{"formula": "cubic Rb₂PdI₆ (111)", "case": "thickness t = 12.8 Å", "xc": "r2SCAN", "electron affinity [eV]": 5.40}
{"formula": "BiSbSeTe₂", "sg": "R-3m", "case": "freestanding sheet, 2 layers thick", "xc": "r²SCAN+D3(BJ)", "mean distance to the nearest neighbour [Å]": 3.010, "height between the outermost atoms [Å]": 17.33, "mean spacing of the layers [Å]": 10.13}
{"formula": "α-Li₂O (311)", "case": "thickness t = 9.7 Å", "xc": "HSE06", "ionization potential [eV]": 5.08}
{"formula": "In₂AlGaSe₃Te", "sg": "Pm", "xc": "HSE06+D3(BJ)", "energy of mixing from In2Ga2Se3Te and In2Al2Se3Te in the Pm structure [meV/atom]": -3.529}
{"formula": "CuSiO3", "sg": "Pmma", "case": "C substituting for O (2-fold site), 1 in 24", "xc": "TM", "remark": "not the ground state; doubtful: it includes the strain energy of another functional's geometry", "substitution energy [eV]": 7.15}
{"formula": "Ca₂In₄O₇N", "sg": "P1", "case": "pair arrangement: intermediate", "xc": "PBE0", "remark": "doubtful", "theoretical widest gap near the Fermi level [eV]": 1.587, "theoretical gap between filled and empty levels [eV]": 1.587}
{"formula": "Ba₂MgZn₃Si₄", "sg": "P-4m2", "case": "In incorporated on the Zn sublattice (4-fold site), 1 of 12 replaced", "xc": "HSE06", "density of states within about 0.4 eV of the Fermi level [states/eV per atom]": 0.181}
{"formula": "TiAl₂", "sg": "C2/m", "case": "Cd incorporated on the Ti sublattice, 1 of 18 replaced", "xc": "r²SCAN+SOC", "density of states within about 0.4 eV of the Fermi level [states/eV per atom]": 0.443}
{"formula": "RuRh₂", "sg": "P-3m1", "xc": "r2SCAN", "density of states within about 0.2 eV of the Fermi level [states/eV per atom]": 1.044, "mean Fermi velocity [10⁵ m/s]": 5.627}
{"formula": "Zn₂SnO₄ (110)", "sg": "Cmmm", "case": "thickness t = 9.6 Å", "xc": "HSE06", "theoretical smallest direct gap [eV]": 3.203}
{"formula": "Ca₂Ag", "sg": "I4/mcm", "xc": "PET-OMAD-S (machine-learned potential)", "elastic constant C44 [GPa]": 15.68, "Poisson's ratio (Hill average)": 0.270, "longitudinal speed of sound in a polycrystal [km/s]": 3.810, "transverse speed of sound in a polycrystal [km/s]": 2.138, "elastic Debye temperature [K]": 229.1}
{"formula": "Ir₃RhAl₄ (100)", "sg": "I4/mmm", "case": "thickness t = 10.6 Å", "xc": "HSE12", "work function [eV]": 5.19}
{"formula": "CaCu₂P₂", "sg": "P4/nmm", "xc": "r2SCAN", "lattice constant a [Å]": 4.016, "lattice constant c [Å]": 9.757}
{"formula": "Sc₃SiN", "sg": "P4/mbm", "xc": "HSE06", "density of states within about 0.2 eV of the Fermi level [states/eV per atom]": 0.711}
{"formula": "Ca4IrO6", "sg": "R-3c", "case": "Nb substituting for Ir, 1 in 4", "xc": "r2SCAN", "lattice constant a [Å]": 9.343, "lattice constant c [Å]": 11.21, "mean distance from the doped site to its 6 nearest neighbours [Å]": 1.992, "change in volume per atom [%]": 1.080}
{"formula": "GaGeO3", "sg": "P-31m", "case": "Al substituting for Ga, 1 in 6", "xc": "r2SCAN", "lattice constant a [Å]": 4.944, "lattice constant c [Å]": 5.840, "mean distance from the doped site to its 6 nearest neighbours [Å]": 1.908, "change in volume per atom [%]": -1.156}
{"formula": "WMoIrAg", "sg": "Pmm2", "case": "neutral W-on-Ag antisite (next to 4 Ag, 6 Mo and 2 W), 32-atom cell", "xc": "r2SCAN", "mean outward shift of the defect site's first shell of neighbours [Å]": -0.030, "largest shift of a host atom [Å]": 0.129}
{"formula": "PbSe₂", "sg": "I4/mcm", "case": "Mn incorporated on the Pb sublattice, 1 of 8 replaced", "xc": "PBEsol0", "theoretical widest gap near the Fermi level [eV]": 1.106, "theoretical gap between filled and empty levels [eV]": 1.106, "net spin moment of the cell [μB]": 5, "largest spin moment on one atom [μB]": 4.547}
{"formula": "Ga4TeS3", "sg": "P3m1", "case": "neutral Ga vacancy (site 1 of 4), 32-atom cell", "xc": "rVV10", "remark": "doubtful", "net spin moment of the cell [μB]": 0.223, "largest spin moment on one atom [μB]": 0.029}
{"formula": "K₂UO₄ (001)", "sg": "I4/mmm", "case": "thickness t = 19.8 Å", "xc": "MGGAC", "electron affinity [eV]": 2.19}
{"formula": "B2 NiMn", "sg": "Pm-3m", "xc": "r2SCAN", "density of states within about 0.4 eV of the Fermi level [states/eV per atom]": 0.496, "spin polarisation near the Fermi level [%]": -37.76, "largest spin moment on one atom [μB]": 3.845}
{"formula": "Ni₃Sb₂As₂", "sg": "P2₁/c", "xc": "BEEF-vdW", "density of states within about 0.4 eV of the Fermi level [states/eV per atom]": 0.513}
{"formula": "In₂TeS", "case": "freestanding sheet", "xc": "r²SCAN+rVV10", "remark": "doubtful", "electron affinity [eV]": 4.62}
{"formula": "Zr₆Sc₂Si", "sg": "Immm", "xc": "r2SCAN", "volume [Å³ per atom]": 21.9}
{"formula": "CsBiSe₂", "sg": "R-3m", "case": "Pb incorporated on the Bi sublattice, 1 of 7 replaced", "xc": "TASK", "net spin moment of the cell [μB]": 0.988, "largest spin moment on one atom [μB]": 0.131}
{"formula": "Zr₅Ru₄Ni (110)", "sg": "P4/mmm", "case": "thickness t = 4.5 Å", "xc": "LDA", "remark": "doubtful", "density of states within about 0.2 eV of the Fermi level [states/eV per atom]": 0.654}
{"formula": "Fe₂Pd₃Au (110)", "sg": "P4/mmm", "case": "thickness t = 3.9 Å", "xc": "LDA", "density of states within about 0.2 eV of the Fermi level [states/eV per atom]": 0.985, "spin polarisation near the Fermi level [%]": -66.99, "largest spin moment on one atom [μB]": 3.253}
{"formula": "SrPbSi", "sg": "Pnma", "xc": "PBEsol", "volume [Å³ per atom]": 27.6}
{"formula": "MgLaNi₂Ga₂ (11-20)", "sg": "P-3m1", "case": "thickness t = 6.3 Å", "xc": "PET-OMat-S (machine-learned potential)", "surface energy [J/m²]": 1.11}
{"formula": "Hf₃Pd₅ (110)", "sg": "P4/mmm", "case": "thickness t = 9.6 Å", "xc": "WC", "density of states within about 0.2 eV of the Fermi level [states/eV per atom]": 0.617}
{"formula": "Mo₆PtNi", "sg": "P4/mmm", "case": "Nb incorporated on the Mo sublattice (next to 8 Mo and 4 Ni), 1 of 24 replaced", "xc": "r2SCAN", "lattice constant a [Å]": 3.916, "lattice constant c [Å]": 7.782, "mean distance from the doped site to its 12 nearest neighbours [Å]": 2.773, "change in volume per atom [%]": 0.544}
{"formula": "Hf₄In₂BN", "sg": "P-3m1", "xc": "r2SCAN", "density of states within about 0.4 eV of the Fermi level [states/eV per atom]": 0.353}